Calculated properties

Calculations on the aqueous cleavage of the Ge-Si bond of Ge(OH)3-SiH3 (a cluster model of SiGe) by water (helped by NH3) (3 further explicit waters, etchant at 1 mol/L, associative path) with r2SCAN-D4/SMD//B3LYP-D4 (remark: this method missed its lab check) yield a ΔG of the product complex vs. separated reactants (25 °C) of 3.8 kJ/mol.

Calculations on an O atom (bonded to 1 Ga and 2 Zn; 2.86 Å from the defect) at an O vacancy holding one H (charge +1; as H on metal; the missing O was bonded to 1 Ga and 3 Zn; nearest metals Zn at 1.8 Å, Zn at 1.9 Å, Zn at 2.8 Å, Ga at 3.0 Å and Zn at 3.2 Å) in amorphous GaZnO_x (Ga/Zn = 1/2) with r2SCAN (remark: such values missed their lab check; a learned potential made the glass; includes a lasting rearrangement of the glass) yield a ¹⁷O C_Q of 5.20 MHz and a ηQ of 0.19.

Calculations on the Ga-vacancy pair (Ga_Al–v_Al) in sapphire (Al2O3) (charge -2, spin 1/2, about C1 symmetry, nucleus: Al with 6 O at 1.83 to 1.96 Å, 1.86 Å from the atom with the most spin) with r2SCAN on HSE06 geometries yield a ²⁷Al quadrupolar coupling constant of -1.78 MHz and a net spin within the atom's Voronoi cell of -0.007 electrons.

Calculations on the aqueous conversion of [TaO(C9H6NO)(OH)3]⁻ (distorted octahedral, singlet, ligand bound by 1 phenolic O and 1 ring N) to [Ta(C9H6NO)(OH)5]⁻ (octahedral, singlet, ligand bound by 1 phenolic O) (balanced by liquid water; ligand, in any protonation state: 8-hydroxyquinolinate) with PBE0-D3(BJ)/SMD//B3LYP-D4 with no outer waters (remark: not checked against measurements) yield a standard Gibbs free energy change at 25 °C of 34.7 kJ/mol.

With r2SCAN on r2SCAN+rVV10 geometries, we obtain for a C atom (bonded to 3 H and Si; one of 3 alike) of intact adsorbed SiMe3(NMe2) on bare Pd(111) (coverage 0.95 per nm²) a Bader atomic charge q(C) in the electronic ground state of -0.79 e, a Bader charge of C with the core hole (hole charge included) of -1.46 e, a ΔN_Bader of the adsorbate (core-hole state minus ground state, overestimates charge transfer) of 0.38 and a spread of initial-state C 1s binding-energy shifts over like sites (maximum minus minimum) of 0.10 eV.

With HSE06 on r2SCAN geometries, we obtain for a Zn atom (with a share of the trapped electrons; neighbours O at 1.97, 2.05 and 2.08 Å; nearest metal Ga at 2.48 Å; 2.02 Å from the defect) at an O vacancy (charge 0; the missing O was bonded to 2 Ga and 2 Zn; nearest metals Ga at 1.3 Å, Zn at 1.8 Å, Zn at 2.0 Å, Ga at 2.4 Å and Ga at 3.2 Å) in amorphous In-Ga-Zn oxide (In:Ga:Zn = 1:2:1) (remark: such values missed their lab check; a learned potential made the glass; includes a lasting rearrangement of the glass) a C_Q(⁶⁷Zn) of -17.6 MHz and a ηQ of 0.78.

Calculations on an O atom (bonded to 2 Ga and 1 Zn; 2.88 Å from the defect) at an O vacancy with one H 2.2 Å away (charge -1; as H on metal; the missing O was bonded to 4 In; the metals nearest to the vacant site are In at 1.8 Å, In at 2.0 Å, In at 2.4 Å, In at 2.6 Å and In at 3.7 Å) in amorphous In-Ga-Zn oxide (In:Ga:Zn = 3:1:1) with HSE06 on r2SCAN geometries (remark: such values missed their lab check; a learned potential made the glass; it may ionize in a larger cell; metals trap two of the electrons, and in HSE06 such forms are almost never as stable as charge +1) yield a ¹⁷O C_Q of 4.35 MHz.

With r2SCAN, we obtain for an O atom (bonded to 4 In at 2.16 to 2.34 Å) in amorphous In2O3 (quenched structure 7, no defects) (remark: such values missed their lab check; a learned potential made the glass) a ¹⁷O C_Q of 3.71 MHz and a ηQ of 0.28.

With RPBE, we obtain for B diffusion along the symmetrical [1-10] tilt boundary (Σ = 3, (112) boundary plane) in face-centred cubic Ir (remark: the same calculation in r2SCAN missed its lab check) a B_i migration barrier, [1-10] direction of 1.02 eV and a B_i migration barrier, [11-1] direction of 3.35 eV.

With r2SCAN with HSE06 band edges, we obtain for Cr incorporated on the Bi sublattice in ferroelectric SrBi2Ta2O9 (remark: this method missed its lab check on levels) a zero-phonon energy for electron capture at a centre of charge +1 of 1.89 eV and a structural relaxation energy after a defect of charge +1 captures an electron of 1.26 eV.

Calculations on a shorted capacitor of polar (Pca21) Hf0.5Zr0.5O2 (111) between Ir(111) electrodes (6 cation planes thick, ordered alloy, fcc Ir strained to fit the film, abrupt single-domain model, polarization counted from cubic fluorite, polarized from bottom to top, with one O vacancy just under cation plane 6 from the bottom (by its place in the cubic fluorite), on a site that is fourfold in the bulk, one per 45 Å², neutral cell) with RPBE on r2SCAN+rVV10 geometries (remark: not checked against measurements) yield an uncorrected E_form per vacancy with μ set by O2 at 0 K of 3.94 eV.

With r2SCAN on HSE06 geometries, we obtain for the Nb-vacancy pair (Nb_Hf–v_O) in baddeleyite-type HfO2 (charge -2, spin 1/2, on the O site with 4 Hf at a mean 2.20 Å, about C1 symmetry, nucleus: O with 2 Hf at 2.01 to 2.02 Å and 1 Nb at 2.08 Å, 2.08 Å from the atom with the most spin) (remark: in a test radical the isotropic part was over 25% off the all-electron value) an isotropic ¹⁷O hyperfine constant A_iso of -7.88 MHz and an electron–nuclear dipolar coupling constant T for ¹⁷O (A∥ = A_iso + 2T) of -5.53 MHz.

Calculations on interstitial Ti in 4H-SiC [P63mc] (4H polytype, charge +2, 2 unpaired electrons) with HSE06 (remark: from a small supercell, whose images affect the defect strongly) yield a nearest-neighbor Ti–C distance (3 C atoms) of 2.08 Å, a k_stretch(Ti–C) for the 3 nearest C atoms of 10.5 eV/Å², a nearest-neighbor Ti–Si distance (3 Si atoms) of 2.21 Å, a k_stretch(Ti–Si) for the 3 nearest Si atoms of 15.4 eV/Å², a titanium–carbon separation for the 4th to 6th closest neighbouring carbon atoms of 2.34 Å and a Ti–C stretching force constant for the 4th to 6th nearest C atoms of 3.2 eV/Å².

Calculations on Sc incorporated on the Nb sublattice in NbB2 [P6/mmm, No. 191] with optB86b-vdW on r2SCAN geometries (remark: not checked against measurements) yield a Sc impurity formation energy, referenced to bulk Sc and bulk Nb of -1.49 eV.

With PBE0-D3(BJ)//ωB97X-D3(BJ), we obtain for the product complex of the gas-phase protolysis RhF6 + (CH3)3CNH2 → Rh((CH3)3CNH)F5 + HF (on the quartet potential energy surface) (remark: not checked against measurements) an enthalpy relative to the separated reactants at 298 K of -250.1 kJ/mol.

With PBEsol (partly with r2SCAN force constants) + T-matrix and Boltzmann transport, we obtain for a substitutional Ni atom in diamond (C) (BTE-RTA, T = 300 K, q = +2, n_def = 1e20 cm⁻³, carrier-phonon scattering not included) (remark: the same calculation in r2SCAN missed its lab check on dopants that give free carriers; from a small supercell, whose images affect the defect strongly) a phonon frequency f_50 at 50% of the accumulated κph of 10 THz and a phonon mean free path (MFP) at which cumulative κ reaches 50% of the total of 250 nm.

With RPBE//r2SCAN+rVV10, we obtain for the ligand transfer F* + AlCl(CH3)2 → CH3* + AlFCl(CH3), which hands CH3 to a top Sc atom (originally bonded to 5 F; already with 1 CH3 in place of as many F) on ScF3(100), fivefold site (1.62 nm² supercell) (remark: not checked against measurements; a state may be metastable) an energy of the separated products relative to the separated reactants, in the most stable surface configuration found of 1.21 eV.

With r2SCAN+rVV10, we obtain for an O vacancy near the a-Al2O3/monolayer-WSe2 interface (d_int = 1.7 Å (in a-Al2O3, from interface #1)) (remark: one site in one model; one charge is only metastable; a lower structure may be missing; the same calculation in HSE06 missed its lab check) a thermodynamic charge transition level ε(+2/0) relative to the valence band maximum of monolayer WSe2 of -0.05 eV.

Calculations on the Al-Si pair (Al_Zr–Si_Zr) in m-ZrO2 (charge 0, spin 1/2, about C1 symmetry, nucleus: Zr with 7 O at 2.04 to 2.36 Å, 2.16 Å from the atom with the most spin) with PBEsol on HSE06 geometries (remark: a lower, rearranged state exists) yield a CQ(⁹¹Zr) of 28.1 MHz and a net spin within the atom's Voronoi cell of -0.003 electrons.

With RPBE//rev-vdW-DF2, we obtain for Mo(CO)6(ads) → Mo(CO)5(ads) + CO(ads) on Si-terminated MoSi2(112) (tetragonal phase) precovered with 4.8×10¹⁴ H atoms/cm² (supercell area of 1.65 nm²) (remark: the reactant is unbound in this method, so this means little) an intrinsic activation energy of the surface step, from the adsorbed reactant of 1.55 eV.

With optB88-vdW//rev-vdW-DF2, we obtain for the elementary step SiI3OCH(CH3)2* → CH3CH(CH3)O* + SiI3* on Ti5Si3(0001) with mixed Si/Ti termination (remark: the same calculation in rev-vdW-DF2 missed its lab check; the program warned about an electronic state; an adsorbate has partly split; it probably has a faster way to split; further bonds break past the saddle) an intrinsic activation energy of the surface step, from the adsorbed reactant of 0.53 eV.

With harmonic transition-state theory on rev-vdW-DF2, we obtain for the reaction Hf(CH3)2(Cp)* → Hf(CH3)2* + (Cp)* on Si-terminated HfSi(210) (axes b < c < a) (remark: this method missed its lab check on barriers; DFT didn't follow the whole path) a 200 °C forward rate constant, log10(k/s⁻¹) of -0.6, a 300 °C forward rate constant, log10(k/s⁻¹) of 2.0, a 400 °C forward rate constant, log10(k/s⁻¹) of 3.8 and a log10 of the reverse rate coefficient in s⁻¹ per surface site at 300 °C, for unit coverages of the reacting species of 7.9.

With r2SCAN, we obtain for an O atom (bonded to 4 In; to 3 In without the defect; 3.09 Å from the defect) at interstitial H (charge -1; as H on metal; nearest metals Zn at 1.7 Å, In at 1.9 Å, Zn at 2.9 Å, Zn at 3.3 Å and Zn at 3.4 Å) in amorphous In-Zn oxide (In:Zn = 1:1) (remark: not checked against measurements; a learned potential made the glass; usually not the lowest form at this charge; includes a lasting rearrangement of the glass; without the cell's charged background, about 0.2 eV higher per unit of positive charge; with the core hole its sign may differ) an O 1s BE shift (initial state only) vs. mean O BE of the defect-free film of 0.18 eV and an initial-state oxygen 1s core-electron binding energy minus that of the same atom without the defect of -0.03 eV.

Calculations on the aqueous reaction [Cd(C3H3O4)(H2O)5]+ + H2O ⇄ [Cd(C3H2O4)(H2O)6] + H+ (ligand, in any protonation state: malonate) with r2SCAN-D4/SMD//B3LYP-D4 with 12 explicit outer waters (remark: the same calculation in ωB97M-V/SMD missed its lab check; the method's mean absolute error on like measurements is 2.6 log units) yield a negative base-10 logarithm of the acid dissociation constant at 25 °C of 3.6.